Relaxed structures from a DFT study of Ge on Al's site next to S on N's site in AlN (P63mc)

They can include metastable forms, forms that only their symmetry keeps from distorting, and reference structures, such as a clean host or a free molecule. Many lattices were held, and may come from another functional. Learned potentials proposed many of the starting structures, and made any amorphous part.

A supercell with the defect (79 Al, 1 Ge, 79 N and 1 S atoms, charge -1, net moment 1 μB), relaxed in HSE06:
160
Lattice="-12.4285 0 0 6.2142 -5.3817 9.9579 -1.5536 13.4542 0" pbc="T T T"
Al -12.415 1.786 0.038
Al -3.13 1.817 0.027
Al -12.43 7.161 0.007
Al -10.894 9.877 0.005
Al -4.639 9.86 0.031
Al -9.313 12.563 0.021
Al -6.235 12.567 0.035
Al -1.539 9.849 0.122
Al -12.407 12.557 0.13
Al -3.153 12.585 0.131
N -1.588 11.682 0.244
N -7.747 -0.892 1.92
N -4.684 -0.89 1.924
N -9.311 1.798 1.882
N -6.214 1.787 1.882
N -3.129 1.822 1.915
N 0.001 1.793 1.93
N -10.878 4.461 1.863
N -7.762 4.467 1.852
N -4.662 4.485 1.865
N -1.553 4.486 1.895
N -9.323 7.176 1.904
N -6.199 7.185 1.857
N -3.112 7.161 1.884
N -0.001 7.151 1.899
N -10.886 9.874 1.904
N -7.757 9.882 1.873
N -4.65 9.867 1.919
N -10.777 -0.837 2.028
N -1.682 -0.822 2.031
N -1.552 9.746 2.024
Al -1.57 11.667 2.274
Al -9.321 3.582 2.449
Al -10.898 6.243 2.429
Al -7.735 6.26 2.398
Al -9.317 9.007 2.428
Al -10.854 0.924 2.536
Al -7.766 0.902 2.491
Al -4.666 0.904 2.503
Al -1.58 0.934 2.541
Al -6.203 3.578 2.451
Al -3.113 3.605 2.485
Al -0.003 3.589 2.491
Al -4.656 6.27 2.456
Al -1.56 6.28 2.492
Al -3.118 8.936 2.538
Al 0.017 8.937 2.529
Al -6.214 8.978 2.463
Al -10.846 11.665 2.533
Al -7.769 11.666 2.505
Al -4.699 11.662 2.544
N -0.004 -1.799 4.334
N -9.339 3.583 4.334
N -6.191 3.58 4.333
N 1.527 6.246 4.313
N -7.737 6.258 4.269
N -4.652 6.262 4.338
N -9.307 9.009 4.312
N -6.227 8.986 4.347
N -9.3 -1.802 4.426
N -6.214 -1.784 4.402
N -3.132 -1.808 4.432
N -7.764 0.91 4.395
N -4.661 0.903 4.401
N -1.557 0.92 4.429
N 1.557 0.923 4.425
N -3.096 3.589 4.377
N -0.003 3.593 4.39
N -1.558 6.279 4.394
N -3.13 8.947 4.427
N 0.029 8.949 4.427
Al -9.319 7.174 4.628
Al -1.542 -0.909 4.934
Al 1.536 -0.906 4.927
Al -7.765 4.466 4.883
Al -6.205 7.18 4.895
Al -1.554 9.873 4.935
Al -7.764 -0.884 4.99
Al -4.664 -0.888 4.995
Al -9.314 1.81 4.987
Al -6.211 1.812 4.99
Al -3.11 1.804 4.991
Al -0.001 1.802 4.991
Al -4.654 4.48 4.954
Al -1.555 4.486 4.979
Al 1.559 4.478 4.961
Al -3.126 7.156 4.998
Al 0.008 7.159 4.985
Al -7.765 9.872 4.968
Al -4.677 9.851 4.996
Al 1.572 9.858 4.993
N -7.767 4.31 6.71
N -6.09 7.256 6.726
N -4.607 4.451 6.838
S -9.272 7.152 6.826
N -3.113 -3.585 6.891
N -0.002 -3.6 6.86
N -6.201 -3.534 6.878
N 3.09 -3.537 6.897
N -7.763 -0.877 6.889
N -4.651 -0.88 6.89
N -1.551 -0.905 6.86
N 1.537 -0.888 6.852
N -6.192 1.794 6.889
N -3.099 1.788 6.89
N -0.008 1.783 6.887
N 3.103 1.79 6.884
N 1.527 4.446 6.872
N -1.546 4.477 6.885
N -3.122 7.152 6.892
N -0.05 7.159 6.889
Al -3.1 -1.797 7.447
Al -0.001 -1.805 7.433
Al 1.553 0.895 7.446
Al -6.199 -1.753 7.471
Al 3.086 -1.745 7.454
Al -7.757 0.922 7.467
Al -4.653 0.907 7.474
Al -1.555 0.878 7.452
Al -6.187 3.613 7.486
Al -3.095 3.577 7.466
Al -0.013 3.557 7.468
Al 3.12 3.592 7.454
Al -4.687 6.242 7.493
Al -1.597 6.272 7.475
Al -6.219 8.959 7.46
Al -3.114 8.954 7.452
Al -0.006 8.968 7.461
Al 1.36 6.164 7.565
Al 3.107 9.201 7.571
Ge -7.241 5.956 7.714
N -3.107 -1.806 9.349
N 0.006 -1.798 9.341
N 1.561 0.902 9.347
N -4.672 -4.51 9.37
N -1.549 -4.488 9.36
N 1.555 -4.486 9.369
N 4.649 -4.455 9.427
N -6.218 -1.803 9.369
N 3.105 -1.783 9.358
N -4.655 0.888 9.376
N -1.553 0.894 9.362
N 4.663 0.893 9.366
N -6.213 3.555 9.408
N -3.108 3.591 9.374
N 0.012 3.596 9.365
N 3.128 3.606 9.364
N -4.638 6.296 9.415
N -1.552 6.284 9.371
N 1.527 6.276 9.421
Al -3.11 -3.604 9.94
Al -0.004 -3.589 9.942
Al -4.657 -0.913 9.933
Al -1.552 -0.913 9.919
Al 1.551 -0.89 9.932
Al -3.108 1.795 9.945
Al 0.011 1.797 9.925
Al 3.115 1.802 9.944
Al -1.548 4.494 9.942
Al 4.659 -0.896 9.954
